When the recoil ejection of TiCl from the surface of bare TiN(100) modified by 3:1 Cl-for-N replacement (2.8/nm²) (E_kick = 10.74 eV away from the surface along its normal, on TiCl as a whole incl. bridging ligands, single run, 1 Ti-N, 3 Ti-Cl and 1 Cl-Ti anchoring bonds, Ti 0.48 Å below the topmost atom, 0.71 nm² cell, 0 K) is calculated with r2SCAN molecular dynamics, the maximum atomic displacement in the slab as the TiCl clears the surface is 1.08 angstrom.